Simulation summary

formula & symmetry & system & functional & remark & volume change per Si atom (from the pure host) [Å³] \\
\hline
GaN & P6_3mc, No. 186 & ordered alloy with Si substituting for 1 of 8 N atoms, WZ structure, P3m1 Ga8N7Si cell, charge state q = 0 & r²SCAN & good to about 1 Å³ & 17.9 \\